DFT results

NiAs-type MnSe in P6₃/mmc, +2% biaxial strain in the (0001) plane
functional: DFT (LDA)
max. atomic spin moment ms: 3.954 μB
energy relative to the unstrained structure: 5.140 meV per atom
average in-plane stress (σxx + σyy)/2 (tensile > 0): 2.249 GPa

HfMoO₄ in P4/mmm
functional: PBE0@PBE
remark: not the ground state
max. atomic spin moment ms: 1.700 μB

CrPCl in P3m1, on the lattice of CrAsCl
functional: DFT (LDA)
max. atomic spin moment ms: 2.269 μB

SrCo₂Ge₂O₇ in Pmn2₁
functional: DFT (r2SCAN)
max. atomic spin moment ms: 2.620 μB

MnCr2O4 in F-43m, +2% biaxial strain in the (001) plane, other dimensions held
functional: DFT (r2SCAN)
max. atomic spin moment ms: 3.998 μB

CoMnBr₄, sheet
functional: DFT (PBEsol)
max. atomic spin moment ms: 4.281 μB

AgCrMn₃O₈ in C2/m
functional: PBE+U
max. atomic spin moment ms: 2.774 μB

Li₁₂Mn₄SO₁₁ in Amm2
functional: DFT (PBEsol)
remark: not the ground state
max. atomic spin moment ms: 2.892 μB

CaIrO3-type NaNiF₃
functional: WC
max. atomic spin moment ms: 1.694 μB
measured: NaNiF3 (orthorhombic, Pnma): ordered moment = 2 μB (for Ni, 4.2 K)

Nb₃VSe₈ in P3m1
functional: HSEsol
max. atomic spin moment ms: 1.237 μB

CdNiFe₄O₈ in R3m, on the lattice of MgNiFe4O8
functional: LAK
max. atomic spin moment ms: 4.173 μB

Sr2Co3O5 in C2/m
functional: PBE+U
max. atomic spin moment ms: 2.600 μB